{"formula": "methylated amorphous SiO2 with 2.8 Si-CH3/nm² and 1.4 OH/nm² (model of SiOCH)", "case": "triethylaluminium adsorbed, in-plane cell area 1.45 nm²", "xc": "transition-state theory on rev-vdW-DF2//r2SCAN+rVV10", "remark": "not checked against measurements; one patch of a glass that a learned potential made; the slab may have a lower form", "Arrhenius activation energy of molecular desorption (250 °C) [eV]": 0.86, "log10 of the rate constant of molecular desorption in s⁻¹ (150 °C)": 9.0, "log10 of the rate constant of molecular desorption in s⁻¹ (250 °C)": 11.0, "log10 of the rate constant of molecular desorption in s⁻¹ (350 °C)": 12.3}
{"formula": "non-crystalline Si3N4 with 4.3 surface NH2 and 4.3 surface NH per square nanometer", "case": "HfCl4 adsorbed on a full inhibitor layer of butanoic acid (bound by nPrCOOH + NH2* → C4H7O2* + NH3; 4.3 per nm²), in-plane cell area 1.16 nm²", "xc": "transition-state theory on rev-vdW-DF2//r2SCAN+rVV10", "remark": "not checked against measurements; one patch of a glass that a learned potential made; the slab has a lower form; with estimated vibrations", "Arrhenius activation energy of molecular desorption (250 °C) [eV]": 0.88, "log10 of the rate constant of molecular desorption in s⁻¹ (150 °C)": 8.3, "log10 of the rate constant of molecular desorption in s⁻¹ (250 °C)": 10.3, "log10 of the rate constant of molecular desorption in s⁻¹ (350 °C)": 11.7}
{"formula": "amorphous HfO2 with 6.7 OH per 100 Å² of surface", "case": "(cyclopentadienyl)tris(dimethylamido)hafnium adsorbed on a full inhibitor layer of butylamine (bound by BuNH2 + OH* → C4H10N* + H2O; 4.2 per nm²), less one molecule per cell,, in-plane cell area 1.19 nm²", "xc": "transition-state theory on ωB97M-V//r2SCAN+rVV10", "remark": "not checked against measurements; one patch of a glass that a learned potential made; with estimated vibrations", "Arrhenius activation energy of molecular desorption (250 °C) [eV]": 0.82, "log10 of the rate constant of molecular desorption in s⁻¹ (150 °C)": 9.3, "log10 of the rate constant of molecular desorption in s⁻¹ (250 °C)": 11.2, "log10 of the rate constant of molecular desorption in s⁻¹ (350 °C)": 12.4}
{"formula": "clean Cu(111)", "case": "tetrakis(tert-butoxo)hafnium adsorbed on a full inhibitor layer of 3-hexyne (bound by hexyne → C6H9* + ½ H2; 2.7 per nm²), in-plane cell area 1.48 nm²", "xc": "transition-state theory on r2SCAN+rVV10", "remark": "not checked against measurements; the inhibitors move aside, over an unknown barrier; with estimated vibrations", "Arrhenius activation energy of molecular desorption (250 °C) [eV]": 0.94, "log10 of the prefactor of molecular desorption in s⁻¹ (250 °C)": 20.8, "log10 of the rate constant of molecular desorption in s⁻¹ (150 °C)": 9.6, "log10 of the rate constant of molecular desorption in s⁻¹ (250 °C)": 11.8}
{"formula": "bare W(110)", "case": "tricarbonyl(cycloheptatriene)molybdenum adsorbed on a full inhibitor layer of trimethoxy(propyl)silane (bound by Si(nPr)(OMe)3 → SiC5H13O2* + CH2O* + ½ H2; 2.0 per nm²), 1.48 nm² cell", "xc": "transition-state theory on rev-vdW-DF2//r2SCAN+rVV10", "remark": "not checked against measurements; with estimated vibrations", "Arrhenius activation energy of molecular desorption (250 °C) [eV]": 0.66, "log10 of the rate constant of molecular desorption in s⁻¹ (150 °C)": 10.1, "log10 of the rate constant of molecular desorption in s⁻¹ (250 °C)": 11.6, "log10 of the rate constant of molecular desorption in s⁻¹ (350 °C)": 12.6}
{"formula": "bare Ru(0001)", "case": "(cyclopentadienyl)tris(dimethylamido)hafnium adsorbed on a full inhibitor layer of 1,3-dimethylimidazol-2-ylidene (bound by IMe → C5H7N2* + ½ H2; 3.8 per nm²), less one molecule per cell,, 1.57 nm² cell", "xc": "transition-state theory on optB88-vdW//r2SCAN+rVV10", "remark": "not checked against measurements; with estimated vibrations", "Arrhenius activation energy of molecular desorption (250 °C) [eV]": 1.19, "log10 of the rate constant of molecular desorption in s⁻¹ (150 °C)": 4.9, "log10 of the rate constant of molecular desorption in s⁻¹ (250 °C)": 7.6, "log10 of the rate constant of molecular desorption in s⁻¹ (350 °C)": 9.4}
{"formula": "amorphous Al2O3 with 7.2 OH per 100 Å² of surface", "case": "bis(tert-butylimido)bis(dimethylamido)molybdenum adsorbed, in-plane cell area 2.22 nm²", "xc": "transition-state theory on ωB97M-V//r2SCAN+rVV10", "remark": "not checked against measurements; includes a surface proton's move; one patch of a glass that a learned potential made; the slab has a lower form", "Arrhenius activation energy of molecular desorption (250 °C) [eV]": 1.72, "log10 of the rate constant of molecular desorption in s⁻¹ (150 °C)": 4.1, "log10 of the rate constant of molecular desorption in s⁻¹ (250 °C)": 8.0, "log10 of the rate constant of molecular desorption in s⁻¹ (350 °C)": 10.7, "log10 of the rate constant of molecular desorption in s⁻¹ (450 °C)": 12.6}
{"formula": "clean Pt(111)", "case": "MoCl5 adsorbed on a full inhibitor layer of (dimethylamino)trimethylsilane (bound by SiMe3(NMe2) → SiC5H14N* + ½ H2; 1.8 per nm²), in-plane cell area 1.67 nm²", "xc": "transition-state theory on optB88-vdW//r2SCAN+rVV10", "remark": "not checked against measurements; its electronic state is in doubt; the inhibitors move aside, over an unknown barrier; with estimated vibrations", "Arrhenius activation energy of molecular desorption (400 °C) [eV]": 1.55, "log10 of the rate constant of molecular desorption in s⁻¹ (250 °C)": 3.2, "log10 of the rate constant of molecular desorption in s⁻¹ (400 °C)": 6.6, "log10 of the rate constant of molecular desorption in s⁻¹ (550 °C)": 8.7}
{"formula": "bare TiN(100)", "case": "tricarbonyl(trimethylenemethane)ruthenium adsorbed on a full inhibitor layer of thiophene (bound by thiophene → C4H3S* + ½ H2; 3.9 per nm²), 1.78 nm² cell", "xc": "transition-state theory on optB88-vdW//r2SCAN+rVV10", "remark": "not checked against measurements; with estimated vibrations", "Arrhenius activation energy of molecular desorption (250 °C) [eV]": 0.87, "log10 of the rate constant of molecular desorption in s⁻¹ (150 °C)": 8.9, "log10 of the rate constant of molecular desorption in s⁻¹ (250 °C)": 10.9, "log10 of the rate constant of molecular desorption in s⁻¹ (350 °C)": 12.3}
{"formula": "model native oxide of Cu: Cu2O(100), bridging OH coverage 5.6 per nm²", "case": "tetrakis(dimethylamido)zirconium adsorbed, in-plane cell area 1.43 nm²", "xc": "transition-state theory on r2SCAN+rVV10", "remark": "not checked against measurements; includes a rearrangement of the surface", "Arrhenius activation energy of molecular desorption (250 °C) [eV]": 1.69, "log10 of the prefactor of molecular desorption in s⁻¹ (250 °C)": 23.2, "log10 of the rate constant of molecular desorption in s⁻¹ (150 °C)": 3.1, "log10 of the rate constant of molecular desorption in s⁻¹ (250 °C)": 6.9, "log10 of the rate constant of molecular desorption in s⁻¹ (350 °C)": 9.5, "log10 of the rate constant of molecular desorption in s⁻¹ (450 °C)": 11.4}
{"formula": "bare Mo(110)", "case": "MoCl5 adsorbed on a full inhibitor layer of N,N-dimethylaniline (bound by PhNMe2 → C8H10N* + ½ H2; 2.0 per nm²), less one molecule per cell,, 1.54 nm² cell", "xc": "transition-state theory on rev-vdW-DF2//r2SCAN+rVV10", "remark": "not checked against measurements; with estimated vibrations", "Arrhenius activation energy of molecular desorption (400 °C) [eV]": 6.01, "log10 of the rate constant of molecular desorption in s⁻¹ (250 °C)": -39.8, "log10 of the rate constant of molecular desorption in s⁻¹ (400 °C)": -26.9, "log10 of the rate constant of molecular desorption in s⁻¹ (550 °C)": -18.7}
{"formula": "AlN(0001) fully covered by NH2 and NH3 in a 3:1 ratio, one per top Al site", "case": "(benzene)(1,3-cyclohexadiene)ruthenium adsorbed, in-plane cell area 1.00 nm²", "xc": "transition-state theory on r2SCAN+rVV10", "remark": "not checked against measurements; the polar slab has an unscreened field", "Arrhenius activation energy of molecular desorption (250 °C) [eV]": 0.52, "log10 of the prefactor of molecular desorption in s⁻¹ (250 °C)": 17.3, "log10 of the rate constant of molecular desorption in s⁻¹ (150 °C)": 11.1, "log10 of the rate constant of molecular desorption in s⁻¹ (250 °C)": 12.3, "log10 of the rate constant of molecular desorption in s⁻¹ (350 °C)": 13.1}
{"formula": "amorphous TiO2 with 4.1 OH per 100 Å² of surface", "case": "MoCl5 adsorbed on a full inhibitor layer of trimethoxy(propyl)silane (bound by Si(nPr)(OMe)3 + H* → SiC5H13O2* + CH4O; 2.0 per nm²), less one molecule per cell,, in-plane cell area 1.46 nm²", "xc": "transition-state theory on r2SCAN+rVV10", "remark": "not checked against measurements; one patch of a glass that a learned potential made; with estimated vibrations", "Arrhenius activation energy of molecular desorption (400 °C) [eV]": 1.44, "log10 of the prefactor of molecular desorption in s⁻¹ (400 °C)": 17.8, "log10 of the rate constant of molecular desorption in s⁻¹ (250 °C)": 3.9, "log10 of the rate constant of molecular desorption in s⁻¹ (400 °C)": 7.0, "log10 of the rate constant of molecular desorption in s⁻¹ (550 °C)": 9.0}